When Tl2PdSnSe4 (space group #140) is calculated with HSE06, the calculated E_g is 0.74 eV. We ran HSE06 on KHf2(AsO4)3 (space group #167) and found that its calculated lowest direct bandgap is 6.28 eV and its bandgap calculated with spin–orbit coupling (SOC) is 6.28 eV. When In12Ga11Si2P23 (space group #6) is calculated with r2SCAN, the calculated E_g is 0.49 eV. When NiIrAsSe3 (space group #7) is calculated with r2SCAN, the theoretical density is 8.65 g/cm^3, the E_hull (compound itself excluded from the hull) is 59 meV atom⁻¹ and the E_coh per atom is 4.11 eV atom⁻¹. We ran r2SCAN on Zr3Ti6SbO20 (space group #3) and found that its theoretical density is 5.16 g/cm^3 and its E_coh per atom is 6.73 eV atom⁻¹. We ran r2SCAN on the (11-20) surface of Ca2BiTaO6 (space group #146) and found that its surface energy γ is 1.06 J m-2. We ran r2SCAN on CoSi4 (space group #123) and found that its net magnetic moment μ is 0.00 μB per atom. We ran r2SCAN+rVV10 on CaSc2Se4 (space group #10) and found that its theoretical density is 4.22 g/cm^3, its E_hull (compound itself excluded from the hull) is 13 meV atom⁻¹ and its E_coh per atom is 5.13 eV atom⁻¹. When hexagonal PuGa3 is calculated with r2SCAN, the net magnetic moment μ is 0.00 μB per atom. We ran r2SCAN on a neutral O-site vacancy in MgAl10O16 (space group #160) (O-rich) and found that its E_f is 7.06 eV. We ran r2SCAN+rVV10 on ordered Hg0.25Cd0.25Zn0.5Te (space group #82) and found that its average volume per atom is 31.2 Å3/atom. We ran r2SCAN on NpAl3 (space group #221) and found that its theoretical density is 6.80 g/cm^3, its E_hull (compound itself excluded from the hull) is 31 meV atom⁻¹, its E_coh per atom is 4.13 eV atom⁻¹ and its DOS at E_F is 0.48 per eV per atom. In the lab, NpAl3 (Pm-3m) shows a density of 6.817 g/cm³ (X-ray density). We ran r2SCAN on the (101) surface of Ca2La2CuSb4S12 (space group #1) and found that its surface energy γ is 0.28 J m-2. When Zr7Ni4As8 (space group #6) is calculated with r2SCAN-L, the volume magnetization μ_0M is 0.00 T and the magnitude of the spin polarisation P at the Fermi energy is 0.00 %. We ran r2SCAN+rVV10 on KAlF4 (space group #127) and found that its calculated E_g is 8.20 eV. When the (100) surface of Nb3Ag (space group Pm-3n) is calculated with r2SCAN, the surface energy γ is 2.24 J m-2.